Simulation summary

## rutile titanium dioxide in No. 136, missing oxygen atom (v_O), charge +1, spin 1/2, about Cs symmetry, nucleus: Ti with 6 O at 1.99 to 2.05 Å, with the most spin
HSE06 results
remark: hardly checked against measurements for such a metal; the defect's images may have set the spin's place; much of the isotropic part may be the PAW potential's error; its structure isn't quite that of the measured centre; the orbital term is left out, and may be large
isotropic part of the ⁴⁷Ti hyperfine tensor: 29.2 MHz